DD-RSH-CAM run on Al8SbAs7 in F-43m, Cl on Sb's site, an ordered alloy (remark: a charge may not be stable; unreliable, as a larger cell changes the relaxation energy greatly) finished: relaxation energy E_rel (hole capture, initial charge +1) = 0.34 eV, avg. phonon energy (h⁺ capture at q = +1) = 28 meV
DD-r2SCAN run on rhombohedral LaAlO3 in R-3c, N on O's site, net spin 0 μB at charge +3 and 1 μB at charge +2, in a metastable form at charge +2 (remark: it has rearranged away from the named sites; one charge is never the lowest (negative U); from an extrapolated curve; such values missed their lab check) finished: Franck–Condon relaxation energy in charge state +2 after a vertical transition from charge state +3 = 1.31 eV, Huang–Rhys factor in charge state +2, starting from the geometry of charge state +3 = 37
HISS run on hexagonal La2O3, Co replacing La, spin magnetic moments of 5 and 6 μB in charge states +3 and +2, respectively (remark: the same atoms are lower as another defect; may be a broken-symmetry spin state; the spin is unsure; such values missed their lab check) finished: Franck–Condon relaxation energy in charge state +3 after a vertical transition from charge state +2 = 1.14 eV, Huang–Rhys factor in charge state +3, starting from the geometry of charge state +2 = 42, effective phonon energy ħΩ in charge state +3, along the +3/+2 configuration coordinate = 22 meV, Franck–Condon relaxation energy in charge state +2 after a vertical transition from charge state +3 = 1.24 eV, Huang–Rhys factor in charge state +2, starting from the geometry of charge state +3 = 42, effective phonon energy ħΩ in charge state +2, along the +3/+2 configuration coordinate = 25 meV
r2SCAN run on HfZrO4 in Pc, F on O's site next to interstitial H, on the O site with 1 Hf + 2 Zr neighbours at a mean 2.11 Å, net spin 1 μB at charge +1 and 0 μB at charge 0, in a metastable form at charge 0 (remark: one charge is never the lowest (negative U); from an extrapolated curve; such values missed their lab check) finished: Franck–Condon relaxation energy in charge state 0 after a vertical transition from charge state +1 = 1.10 eV, Huang–Rhys factor in charge state 0, starting from the geometry of charge state +1 = 38
DD-r2SCAN run on monoclinic Ga2O3, C replacing O paired with an O vacancy, 3-fold Ga-coordinated O site (mean distance 1.91 Å) and 4-fold Ga-coordinated O site (mean distance 2.01 Å), total magnetic moment 1 μB for q = +1 and 0 μB for q = 0, metastable configuration for q = +1 (remark: one charge is never the lowest (negative U); such values missed their lab check) finished: Franck–Condon relaxation energy in charge state +1 after a vertical transition from charge state 0 = 1.30 eV, Huang–Rhys factor in charge state +1, starting from the geometry of charge state 0 = 37, effective phonon energy ħΩ in charge state +1, along the +1/0 configuration coordinate = 30 meV, Franck–Condon relaxation energy in charge state 0 after a vertical transition from charge state +1 = 1.46 eV, Huang–Rhys factor in charge state 0, starting from the geometry of charge state +1 = 36, effective phonon energy ħΩ in charge state 0, along the +1/0 configuration coordinate = 36 meV
DD-r2SCAN run on wurtzite BeO, F replacing O, spin magnetic moments of 0 and 1 μB in charge states +1 and 0, respectively (remark: one charge is never the lowest (negative U); from an extrapolated curve; such values missed their lab check) finished: Franck–Condon relaxation energy in charge state 0 after a vertical transition from charge state +1 = 2.56 eV, Huang–Rhys factor in charge state 0, starting from the geometry of charge state +1 = 42
DD-r2SCAN run on wurtzite ZnO, As replacing O, net magnetization 0 μB (q = +5), 1 μB (q = +4), metastable geometry for q = +5 (remark: it has rearranged away from the named sites; one charge is never the lowest (negative U); the same atoms are lower as another defect; an unsure charge correction; from an extrapolated curve; such values missed their lab check) finished: Franck–Condon relaxation energy in charge state +4 after a vertical transition from charge state +5 = 1.96 eV
r2SCAN run on diamond cubic Si in Fd-3m, C on Si's site next to interstitial Fe, net spin 3 μB at charge +1 and 2 μB at charge 0, in a metastable form at charge +1 (remark: the pair isn't bound at some charges; such values missed their lab check) finished: Franck–Condon relaxation energy in charge state +1 after a vertical transition from charge state 0 = 0.08 eV, Huang–Rhys factor in charge state +1, starting from the geometry of charge state 0 = 3.8, effective phonon energy ħΩ in charge state +1, along the +1/0 configuration coordinate = 22 meV, Franck–Condon relaxation energy in charge state 0 after a vertical transition from charge state +1 = 0.11 eV, Huang–Rhys factor in charge state 0, starting from the geometry of charge state +1 = 4.4, effective phonon energy ħΩ in charge state 0, along the +1/0 configuration coordinate = 24 meV
r2SCAN run on C in Fd-3m, no. 227, Se on a lattice site, net magnetization 1 μB (q = -1), 0 μB (q = -2), metastable geometry for q = -1 (remark: such values missed their lab check) finished: Franck–Condon relaxation energy in charge state -1 after a vertical transition from charge state -2 = 0.54 eV, Huang–Rhys factor in charge state -1, starting from the geometry of charge state -2 = 11, effective phonon energy ħΩ in charge state -1, along the -1/-2 configuration coordinate = 50 meV, Franck–Condon relaxation energy in charge state -2 after a vertical transition from charge state -1 = 0.63 eV, Huang–Rhys factor in charge state -2, starting from the geometry of charge state -1 = 12, effective phonon energy ħΩ in charge state -2, along the -1/-2 configuration coordinate = 53 meV
HSE06 run on α-Al2O3 in R-3c, no. 167, C replacing Al, spin magnetic moments of 1 and 0 μB in charge states +2 and +1, respectively (remark: from an extrapolated curve; such values missed their lab check) finished: Franck–Condon relaxation energy in charge state +2 after a vertical transition from charge state +1 = 1.20 eV, Huang–Rhys factor in charge state +2, starting from the geometry of charge state +1 = 18
r2SCAN run on alpha-quartz SiO2 in P3_221, no. 154, C replacing O paired with Li at an interstitial site, net magnetization 1 μB (q = +2), 2 μB (q = +1), metastable geometry for q = +2 (remark: one charge is never the lowest (negative U); it has rearranged away from the named sites; the pair isn't bound at some charges; such values missed their lab check) finished: Franck–Condon relaxation energy in charge state +1 after a vertical transition from charge state +2 = 0.96 eV
r2SCAN run on InGaZnO4 in P2/m, no. 10, Ga on the Zn site paired with an In vacancy, cation-ordered model, 6-fold O-coordinated In site, mean neighbour distance 2.19 Å, spin moment 2 μB at charge +2 and 1 μB at charge +1 (remark: the same atoms are lower as another defect; one charge would lose its carrier to a band; from an extrapolated curve; such values missed their lab check) finished: Franck–Condon relaxation energy in charge state +2 after a vertical transition from charge state +1 = 0.50 eV, Huang–Rhys factor in charge state +2, starting from the geometry of charge state +1 = 14
r2SCAN run on wurtzite GaN, Fe replacing Ga paired with F at an interstitial site, spin magnetic moments of 4 and 5 μB in charge states 0 and -1, respectively (remark: the same atoms are lower as another defect; such values missed their lab check) finished: Franck–Condon relaxation energy in charge state 0 after a vertical transition from charge state -1 = 0.57 eV, Huang–Rhys factor in charge state 0, starting from the geometry of charge state -1 = 9.8, effective phonon energy ħΩ in charge state 0, along the 0/-1 configuration coordinate = 52 meV, Franck–Condon relaxation energy in charge state -1 after a vertical transition from charge state 0 = 0.64 eV, Huang–Rhys factor in charge state -1, starting from the geometry of charge state 0 = 12, effective phonon energy ħΩ in charge state -1, along the 0/-1 configuration coordinate = 50 meV
DD-r2SCAN run on zinc-blende GaP in F-43m, Ir on Ga's site, net spin 3 μB at charge -1 and 2 μB at charge -2 (remark: the spin is unsure; such values missed their lab check) finished: Franck–Condon relaxation energy in charge state -1 after a vertical transition from charge state -2 = 0.21 eV, Huang–Rhys factor in charge state -1, starting from the geometry of charge state -2 = 13, effective phonon energy ħΩ in charge state -1, along the -1/-2 configuration coordinate = 15 meV, Franck–Condon relaxation energy in charge state -2 after a vertical transition from charge state -1 = 0.20 eV, Huang–Rhys factor in charge state -2, starting from the geometry of charge state -1 = 12, effective phonon energy ħΩ in charge state -2, along the -1/-2 configuration coordinate = 15 meV
DD-r2SCAN run on diamond-cubic Ge in Fd-3m, no. 227, B on a lattice site paired with N on a lattice site, spin magnetic moments of 0 and 1 μB in charge states 0 and -1, respectively (remark: the pair isn't bound at some charges; such values missed their lab check) finished: Franck–Condon relaxation energy in charge state 0 after a vertical transition from charge state -1 = 0.07 eV, Huang–Rhys factor in charge state 0, starting from the geometry of charge state -1 = 3.4, effective phonon energy ħΩ in charge state 0, along the 0/-1 configuration coordinate = 22 meV, Franck–Condon relaxation energy in charge state -1 after a vertical transition from charge state 0 = 0.06 eV, Huang–Rhys factor in charge state -1, starting from the geometry of charge state 0 = 3.0, effective phonon energy ħΩ in charge state -1, along the 0/-1 configuration coordinate = 19 meV
HISS run on cubic GaAs, S replacing As paired with a Ga vacancy, spin magnetic moments of 1 and 0 μB in charge states -1 and -2, respectively (remark: such values missed their lab check) finished: Franck–Condon relaxation energy in charge state -1 after a vertical transition from charge state -2 = 0.24 eV, Huang–Rhys factor in charge state -1, starting from the geometry of charge state -2 = 18, effective phonon energy ħΩ in charge state -1, along the -1/-2 configuration coordinate = 12 meV, Franck–Condon relaxation energy in charge state -2 after a vertical transition from charge state -1 = 0.38 eV, Huang–Rhys factor in charge state -2, starting from the geometry of charge state -1 = 27, effective phonon energy ħΩ in charge state -2, along the -1/-2 configuration coordinate = 14 meV